clean Co(0001) surface, Si atom (in SiH3; bonded to 3 H, and to 3 Co of the surface) of the adsorbed product of the step SiH3(NiPr2) → SiH3* + NiPr2*, θ = 1.19 nm⁻² | r2SCAN+rVV10 (remark: the product may have lower forms) | smallest bond length d(Si–H): 1.49 Å | longest Si–H bond length: 1.67 Å | minimum adsorbate–substrate bond length d(Si–Co): 2.23 Å | longest Si–Co bond length to the surface: 2.27 Å | z coordinate relative to the highest non-hydrogen atom of the slab without adsorbate: 1.8 Å
fluorinated monoclinic HfO2(-111) surface (18.3 F/nm²), Si atom (bonded to 3 H and Si; 1.5 Å above the adsorbate-free surface's top heavy atom) of intact adsorbed Si2H6, θ = 0.76 nm⁻² | r2SCAN+rVV10 (remark: the surface is metastable, as it has a lower form) | smallest bond length d(Si–H): 1.48 Å | longest Si–H bond length: 1.50 Å | length of the Si–Si bond: 2.34 Å